rev-vdW-DF2 predicts that the band of the S-H stretch of SH bonded to Hf (one mode per cell) at the reacting site after the step O-HfI3* + H2S → O-HfI2(SH)* + HI (earlier: HfI4 binds at O-H and loses I as HI) on (101)-oriented alpha-cristobalite SiO$_2$ with 4.9 Q3 Si-OH surface sites per nm² (1.6 nm² per periodic cell) (remark: not checked against measurements; the product may have lower forms) has an infrared intensity (per cell, field normal to the surface) of 0.3 km/mol.